crystal  symmetry  system  functional  remark  result
Ga2PAs  Cm  -  r²SCAN  -  hole mass (harmonic mean over directions) 0.164 m_e
V2CO  R-3m  +2% (0001) biaxial strain  WC  -  density of states at the Fermi level 0.556 states/eV per atom; mean Fermi velocity 3.794 10⁵ m/s
KScHf2O6  P4/mmm  -  SevenNet-0 (machine-learned potential)  -  volume 14 Å³/atom
zircon-type GdVO4  -  +2% (110) biaxial strain  PET-OMat-S (machine-learned potential)  -  energy relative to the unstrained cell 5.640 meV/atom; mean in-plane stress, positive in tension 3.110 GPa
CuPt-ordered In0.5Ga0.5P  -  -1% (0001) biaxial strain  GFN1-xTB (tight binding)  -  energy relative to the unstrained cell 2.049 meV/atom; mean in-plane stress, positive in tension -1.396 GPa
GaAl5N6  P31m  -  RPBE+D3  doubtful: it includes the strain energy of another functional's geometry  energy of formation -1.2 eV/atom
ZrNiCu  P-62m  -  PBE  -  density of states within about 0.2 eV of the Fermi level 0.749 states/eV per atom
LiAlHf2O6  Pmm2  -  PBE  -  mean electron mass 0.49 m_e
MgSiAs2  I-42d  on the lattice of MgSiP2  PBEsol  -  mean distance to the nearest neighbour 2.337 Å; mean distance from the As site to its 2 nearest neighbours 2.282 Å
PbOsAs2  R3m  at 4 GPa  PBEsol  -  density of states within about 0.2 eV of the Fermi level 0.703 states/eV per atom; mean Fermi velocity 4.388 10⁵ m/s
ordered Mg0.25Cd0.25Zn0.5O  P3m1  P3m1 chemical order, 30% hetero-pairs  MACE-MPA-0 (machine-learned potential)  -  elastic constant C44 25.74 GPa; highest zone-centre vibration of the computed cell 552.2 cm⁻¹; energy relative to the P3m1 order with 20% unlike pairs -2.089 meV/atom
Ge3SO6  P21/m  -  rev-vdW-DF2  -  mean electron mass 0.92 m_e
CrW2CN2  Imm2  -  PBEsol  not the ground state  energy of formation -0.1 eV/atom
SnSi6C7  R3m  -  PET-OMat-S (machine-learned potential)  -  energy of formation 0.0 eV/atom
Fe4Pt  R-3m  -  r²SCAN  -  net moment 2.4 μB/atom
In2SeS  P3m1  at 4.5 GPa  PBE+D3(BJ)  -  lattice constant a 3.845 Å; lattice constant c 15.52 Å; density 5.694 g/cm³; mean distance to the nearest neighbour 2.554 Å; shortest distance from S to its first shell of neighbours 2.506 Å; longest distance from S to its first shell of neighbours 2.506 Å
Hf3NbO8  Amm2  +1.5% (001) biaxial strain  r²SCAN  doubtful  density of states within about 0.4 eV of the Fermi level 0.296 states/eV per atom
YGaP2  P-4m2  -  PBE  without LO-TO splitting  top optical phonon 325 cm-1
RuFeGa2  P4/mmm  at 6 GPa  PBE  -  volume 13 Å³/atom
ReSnS4  -  sheet  PBEsol  -  mean distance to the nearest neighbour 2.400 Å; height between the outermost atoms 2.840 Å; lattice constant a 3.333 Å; lattice constant b 6.480 Å; mean distance from the Re site to its 6 nearest neighbours 2.384 Å
ordered KTa0.5Nb0.5O3  P4/mmm  shear strain of +3.6% between the [100] and [001] directions  PBEsol  -  energy relative to the unstrained cell 5.022 meV/atom; shear stress 3.509 GPa
ordered HgSe0.5Te0.5  P3m1  uniaxial strain ∥ [11-20]: +3%, transverse dimensions constant  SevenNet-0 (machine-learned potential)  without LO-TO splitting  top optical phonon 139 cm-1
CoRuCu  P3m1  -  PBE  -  net moment 0.5 μB/atom
ordered WSe1.75Te0.25  P3m1  +2% (0001) biaxial strain  PBE+D3(BJ)  -  strain normal to the (0001) plane -0.765 %